(11-20) AlBN2 surface [P3m1, No. 156], 8.6 Å film by HSE => IP 5.92 eV
Ge2Sb2Se5 [P-3m1, No. 164], two-dimensional structure, 1 layer by r²SCAN+rVV10 => IP 5.31 eV
GeSiO4 [P21/c], (010) surface, 6.5 Å film by HSE06@PBE => IP 9.88 eV
monoclinic GaTe [C2/m], sheet, 1 layer by PBE0@PBE => IP 5.61 eV [measured: GaTe (C2/m): ionisation energy 4.95 eV]
PbSnO2 [Pmma], sheet, 2 layers by vdW-DF-cx => IP 4.01 eV
Si5C [Imm2], (100) surface, 3.5 Å film by GGA-PBE => IP 5.19 eV
Sb4Se3Te3 [Pm, No. 6], two-dimensional structure, 1 layer by PBE+D3(BJ) (remark: doubtful) => IP 4.85 eV
(001) SC16 aluminum arsenide surface, 13.9 Å film by LDA => IP 5.50 eV [measured: AlAs (F-43m): ionisation energy 6 eV]
(11-20) KTiS2 surface [R-3m, No. 166], 3.7 Å film by GGA-PBE => IP 3.37 eV
(100) In4GaAs5 surface [Imm2, No. 44], 4.3 Å film by GGA-PBE => IP 5.13 eV
cadmium chloride, antimony-on-cadmium substitution (Sb_{Cd}) in a sheet, 8.33% Sb by r²SCAN => IP 4.88 eV
NaBiF4 [R-3m], (11-20) surface, 8.2 Å film by PBE0@PBE => IP 8.23 eV